DFT results

| Compound | Case | Theory | Remark | Adsorption energy (negative if bound) [eV] |
|---|---|---|---|---|
| adsorbed SiH2I2 on alpha-cristobalite SiO2(101), 4.9 single SiOH/nm² | molecularly adsorbed at 0.61 per nm² | rev-vdW-DF2//r2SCAN+rVV10 | the same calculation in r2SCAN+rVV10 missed its lab check | -0.44 |
| acetone adsorbed on bare Si(100), with buckled dimers (p(2×2)) | molecularly adsorbed at 0.85 per nm² | RPBE-D3//r2SCAN+rVV10 | the same calculation in r2SCAN+rVV10 missed its lab check | -1.65 |